crystal & space group & case & theory & remark & result \\
\hline
6-atom Re nanocluster on a bare rutile TiO$_2$(110) support & - & lowest total energy among the structures sampled, no cluster-surface reaction & r2SCAN+rVV10 & this method missed its lab check; rests on an intact structure that is metastable against reacting with the surface; depends on the slab's thickness & energy gain per atom on clustering of isolated adatoms (positive if clustering is favorable) 2.56 eV; single-atom removal energy, referenced to an isolated adatom on the surface 3.17 eV; dissociation energy into adsorbed 4-atom and 2-atom clusters 3.25 eV \\
ordered Ga$_{0.125}$Al$_{0.875}$N & Cm, #8 & silver incorporated on the aluminum sublattice, atomically ordered alloy, substitution at the 2a Wyckoff site, 4 neighbouring N atoms, average site–N distance 1.90 Å & HSE06 & - & E$_{ZPL}$ (electron capture, initial charge -1) 2.82 eV; lattice relaxation energy for electron capture by the -1 charge state 0.61 eV; average phonon energy for electron capture in charge state -1 77 meV; lower bound on the electron–phonon coupling strength (Huang–Rhys S) for electron capture at defect charge -1 7.9; classical electron capture barrier for charge state -1 2.02 eV; PL band maximum ħω_max for radiative capture of a CBM electron in charge state -1 2.21 eV \\
clean AlN(10-10) & - & neutral Y atom on Al's site, 1.23 nm² cell & r2SCAN+rVV10 & includes a rearrangement of the surface & average Y–host bond length for Y in the third atomic layer 2.33 Å \\
β-Si3N4(0001) with 6.0 NH2 and 6.0 NH per nm² & - & etch step (*N)SiF3 + H2S(g) → *NH + SiF3(SH)(g) (H2S breaking the last Si-N back bond; once the site has reacted with 2 HF; the site also has a dative bond), 1.50 nm² cell & HSE06-D3(BJ)//r2SCAN+rVV10 with a CCSD(T) cluster correction & r2SCAN+rVV10 missed its lab check on barriers; other bonds change too; the reference surface relaxed to a lower form & E$_a$ (from the adsorbed state) 1.42 eV; saddle-point energy relative to the separated-reactant asymptote 1.07 eV; backward activation energy E$_a$,b (adsorbed products as reference) 1.47 eV; ΔE$_{overall}$ (maximum of later-state minus earlier-state energy, incl. desorption) 1.42 eV \\
a-SiO$_2$ (4.1 OH/nm²) & - & W atom (in a molecule with no bond to the surface; bonded to 6 Cl) of intact adsorbed WCl6, surface coverage 0.69 nm⁻² & r2SCAN on r2SCAN+rVV10 geometries & one small patch, and a learned potential made the glass; the surface is metastable, as it has a lower form & ground-state q$_{Bader}$(W) 2.48 e \\
the reactant complex of the gas-phase reaction Hf(CH3O)3Cp + Si(OH)3(Si(OH)3) → Hf(Si(OH)3)(CH3O)2Cp + Si(OH)3(OCH3) & - & singlet; second reactant: a molecular model of an oxygen vacancy, which is an Si-Si bond; surface modeled: silica & ωB97X-D3(BJ) & - & relative entropy at 298 K and 1 bar (vs. separated reactants) -254.9 J/(mol K); Hf–O bond length for the shorter additional bond between the two reactants 2.15 Å; Hf–O Mayer bond order (shorter extra bond linking the reactants) 0.60; length of the longer additional bond between the reactants (Hf-O) 2.45 Å; bond order (Mayer) of the longer extra hafnium–oxygen bond joining the two reactants 0.37; net charge of the first reactant fragment from Hirshfeld population analysis 0.04 e \\
interstitial O in amorphous InGaZnO4 of low density (4.75 g/cm³) & - & at a site where it rests at charge 0 as a peroxide ion, with O bonded to In at 2.17 Å, In at 2.25 Å, and O bonded to Zn at 2.09 Å, In at 2.16 Å, Fermi level at the conduction band minimum, against ½O2 & HSE06 & a learned potential made the glass; not checked against measurements, and a related check on crystals missed; a single hole may be bound too weakly; one site in one model; includes a lasting rearrangement of the glass & defect formation energy E^f[X^q] for q = -1 -0.04 eV \\
Al(Me-amd)Cl2 adsorbed on Al-terminated NiAl(100) & - & Me-amd: N,N'-dimethylacetamidinate & rev-vdW-DF2 & - & r(C–C) within the adsorbate 1.52 Å; longest Al-Cl bond length in the adsorbate 2.37 Å \\
the gas-phase protolysis In(CH3)2Cl + HCl → In(CH3)Cl2 + CH4 & - & - & PW6B95-D3(BJ)//ωB97X-D3(BJ) & the same calculation in ωB97M-V missed its lab check on activation energies & ΔH‡(298 K) relative to separated reactants on the singlet surface 34.7 kJ mol⁻¹ \\
gas-phase ligand exchange Hf(N(CH3)2)4 + Zn(C2H5)2 → Hf(N(CH3)2)3(C2H5) + Zn(N(CH3)2)(C2H5) & - & - & collision-limit rate theory on PBE0-D3(BJ)//ωB97X-D3(BJ) & not checked against measurements; no saddle was found, and the real rate may be far lower & base-10 logarithm of an upper limit to the limiting high-pressure rate constant k$_∞$ in cm³ molecule⁻¹ s⁻¹ at 100 °C -18.9; base-10 logarithm of an upper limit to the limiting high-pressure rate constant k$_∞$ in cm³ molecule⁻¹ s⁻¹ at 200 °C -16.7; base-10 logarithm of an upper limit to the limiting high-pressure rate constant k$_∞$ in cm³ molecule⁻¹ s⁻¹ at 300 °C -15.2; base-10 logarithm of an upper limit to the limiting high-pressure rate constant k$_∞$ in cm³ molecule⁻¹ s⁻¹ at 400 °C -14.2 \\
amorphous In-Ga-Zn oxide (In:Ga:Zn = 1:2:1) & - & Zn atom (bonded to 4 O; 2.59 Å from the defect) at interstitial H (charge -1; as a hydroxyl; nearest metals Ga at 2.4 Å, Zn at 2.6 Å, In at 3.0 Å, Ga at 3.1 Å and Ga at 3.5 Å) & LAK on r2SCAN geometries & such values missed their lab check; a learned potential made the glass; it may ionize in a larger cell; metals trap two of the electrons, and in HSE06 such forms are almost never as stable as charge +1 & nuclear quadrupole coupling constant C_Q of ⁶⁷Zn -27.5 MHz \\
Al(CH$_3$CH(CH$_2$)CH$_3$)2Cl* → Al(CH$_3$CH(CH$_2$)CH$_3$)2* + Cl* on the Al/Ru-terminated RuAl(110) surface & - & - & harmonic transition-state theory on RPBE//rev-vdW-DF2 & - & log10 of the rate constant of the forward reaction in s⁻¹ at 200 °C 9.2; log10 of the rate constant of the forward reaction in s⁻¹ at 300 °C 9.9; log10 of the rate constant of the forward reaction in s⁻¹ at 400 °C 10.4; log10 of the reverse rate constant in s⁻¹ at 300 °C, per site at unit coverages 9.8; log10 of the reaction probability per gas-surface collision at 300 °C -5.1 \\